At the DFT-r2SCAN level, zinc-blende silicon carbide shows a ΔHf of -0.3 eV per atom. In the lab, SiC (F-43m) shows a formation enthalpy of -62.7 kJ/mol (3C, 298 K).
At the r2SCAN, from the Fermi surface level, tetragonal pentamolybdenum trisilicide [I4/mcm] shows a ⟨ħω_p⟩ of 3.41 eV.
According to DFT-r2SCAN, triclinic CdGe4In4N12Zn3 [P1] has a calculated lowest direct bandgap of 1.10 eV.
According to DFT-r2SCAN, trigonal Co4Mn2Sb3Ti [P3m1] (remark: the magnetic order is undecided) has a net magnetization of 0.0 μB/atom.